Relaxed structures from a DFT study of O on P's site next to O on P's site in InP (F-43m)

They can include metastable forms, forms that only their symmetry keeps from distorting, and reference structures, such as a clean host or a free molecule. Many lattices were held, and may come from another functional. Learned potentials proposed many of the starting structures, and made any amorphous part.

A supercell with the defect (108 In, 2 O and 106 P atoms), relaxed in r2SCAN:
216
Lattice="0 0 17.7201 0 17.7203 0 -17.7203 0 0" pbc="T T T"
In -11.799 0.03 0.01
In 0.001 -0.001 0.017
In -2.938 2.938 -0.001
In -14.74 2.979 0.02
In -8.852 2.99 0.037
In -17.69 5.919 0.008
In -14.729 8.866 0.038
In -8.86 8.86 0.029
In -2.99 8.852 0.037
In -0.03 11.799 0.01
In -8.867 14.729 0.038
In -2.979 14.74 0.02
In -14.782 14.782 0
In -5.919 17.69 0.008
In -11.745 5.975 0.103
In -5.975 11.745 0.103
P -4.421 1.448 1.464
P -16.229 1.489 1.48
P -10.322 1.498 1.501
P -1.447 4.421 1.464
P -13.257 4.462 1.501
P -7.368 4.473 1.524
P -16.222 7.396 1.5
P -4.473 7.368 1.524
P -13.245 10.349 1.526
P -1.498 10.323 1.501
P -10.35 13.245 1.526
P -16.271 13.297 1.464
P -4.462 13.257 1.501
P -7.396 16.222 1.5
P -1.489 16.229 1.48
P -13.297 16.271 1.464
P -10.259 7.457 1.642
P -7.458 10.26 1.642
In -5.892 2.929 2.932
In -2.929 5.891 2.932
In -14.79 11.827 2.933
In -11.828 14.79 2.933
In -14.748 0.027 2.968
In -8.86 -0.001 2.972
In -17.691 2.97 2.968
In -11.748 3.024 2.979
In -14.696 5.972 2.978
In 0.001 8.86 2.972
In -3.024 11.748 2.979
In -5.972 14.696 2.978
In -0.027 14.748 2.969
In -2.971 17.691 2.968
In -8.662 6.04 3.104
In -6.039 8.663 3.103
In -11.678 9.054 3.104
In -9.055 11.678 3.104
O -7.098 7.099 4.26
O -10.617 10.616 4.265
P -13.253 1.52 4.426
P -7.376 1.479 4.433
P -1.471 1.471 4.418
P -4.407 4.407 4.395
P -16.198 4.466 4.426
P -1.48 7.376 4.433
P -16.239 10.342 4.434
P -13.31 13.31 4.398
P -1.52 13.253 4.426
P -16.245 16.246 4.419
P -10.342 16.239 4.434
P -4.466 16.198 4.426
P -10.253 4.524 4.453
P -13.196 7.465 4.453
P -4.524 10.254 4.454
P -7.466 13.196 4.453
In -8.863 8.864 5.303
In -5.944 5.945 5.732
In -11.774 11.774 5.735
In -11.807 0.014 5.903
In -2.942 2.943 5.91
In -14.746 2.972 5.914
In -8.85 2.965 5.912
In -17.705 5.912 5.903
In -2.965 8.849 5.912
In -14.754 8.868 5.913
In -0.014 11.807 5.903
In -2.972 14.746 5.913
In -14.775 14.775 5.913
In -8.869 14.754 5.913
In -17.718 17.718 5.91
In -5.911 17.705 5.904
In -11.752 5.968 5.966
In -5.968 11.752 5.966
P -7.38 4.508 7.316
P -4.508 7.38 7.316
P -10.214 7.51 7.268
P -7.51 10.214 7.268
P -13.212 10.339 7.318
P -10.34 13.212 7.318
P -16.234 1.485 7.378
P -10.33 1.487 7.383
P -4.436 1.473 7.378
P -1.473 4.437 7.378
P -13.265 4.454 7.376
P -16.232 7.388 7.384
P -1.487 10.33 7.383
P -16.247 13.282 7.379
P -4.454 13.265 7.376
P -13.283 16.247 7.378
P -7.388 16.232 7.384
P -1.485 16.234 7.378
In -5.916 3.001 8.809
In -3.001 5.916 8.809
In -8.876 5.976 8.809
In -11.746 8.845 8.812
In -5.976 8.876 8.809
In -8.845 11.746 8.812
In -14.721 11.803 8.811
In -11.805 14.719 8.81
In -14.756 0.007 8.864
In -8.86 -0.001 8.858
In -17.713 2.963 8.863
In -11.803 2.971 8.861
In -14.747 5.915 8.862
In 0.001 8.859 8.858
In -2.972 11.803 8.861
In -5.915 14.747 8.862
In -0.007 14.756 8.864
In -2.963 17.713 8.863
P -13.277 1.488 10.339
P -7.379 1.504 10.307
P -1.476 1.476 10.332
P -16.231 4.44 10.338
P -4.438 4.438 10.327
P -10.312 4.456 10.31
P -13.263 7.407 10.311
P -7.382 7.382 10.339
P -1.504 7.379 10.308
P -16.216 10.34 10.31
P -10.337 10.337 10.342
P -4.455 10.312 10.31
P -13.282 13.281 10.328
P -7.407 13.263 10.311
P -1.488 13.278 10.339
P -16.243 16.243 10.332
P -10.34 16.215 10.309
P -4.44 16.231 10.338
In -5.92 0.008 11.799
In 0.001 -0.001 11.816
In -14.75 2.968 11.824
In -8.857 2.967 11.805
In -2.957 2.957 11.804
In -11.797 5.922 11.792
In -5.911 5.911 11.821
In -0.008 5.92 11.799
In -14.752 8.861 11.806
In -8.859 8.859 11.812
In -2.967 8.857 11.805
In -17.714 11.798 11.802
In -11.809 11.809 11.823
In -5.922 11.796 11.791
In -14.761 14.761 11.805
In -8.862 14.752 11.806
In -2.969 14.75 11.824
In -11.798 17.713 11.801
P -16.236 1.483 13.288
P -10.329 1.482 13.295
P -4.432 1.471 13.286
P -7.383 4.43 13.304
P -1.471 4.432 13.286
P -13.267 4.453 13.29
P -16.239 7.389 13.294
P -10.333 7.386 13.296
P -4.43 7.383 13.304
P -13.29 10.335 13.305
P -7.386 10.333 13.296
P -1.482 10.33 13.297
P -16.248 13.286 13.287
P -10.336 13.29 13.305
P -4.453 13.267 13.29
P -13.286 16.249 13.287
P -7.389 16.238 13.294
P -1.483 16.236 13.288
In -14.756 0.013 14.772
In -8.86 -0.001 14.789
In -5.91 2.938 14.773
In -17.706 2.962 14.771
In -11.792 2.984 14.782
In -14.736 5.928 14.782
In -8.856 5.916 14.781
In -2.938 5.91 14.773
In -11.802 8.863 14.781
In -5.917 8.856 14.78
In 0.001 8.86 14.789
In -14.781 11.809 14.775
In -8.863 11.803 14.781
In -2.986 11.793 14.783
In -5.928 14.735 14.782
In -11.809 14.782 14.775
In -0.013 14.756 14.772
In -2.963 17.705 14.771
P -13.276 1.5 16.247
P -1.467 1.467 16.236
P -16.219 4.442 16.246
P -4.415 4.415 16.239
P -13.305 13.304 16.241
P -1.5 13.276 16.247
P -4.442 16.219 16.246
P -16.252 16.252 16.236
P -7.389 1.485 16.276
P -10.332 4.47 16.289
P -13.249 7.387 16.289
P -7.383 7.383 16.27
P -1.485 7.389 16.277
P -16.233 10.33 16.278
P -10.337 10.337 16.271
P -4.47 10.331 16.29
P -7.387 13.249 16.289
P -10.33 16.234 16.278
In -5.886 5.887 17.715
In -11.833 11.833 17.718
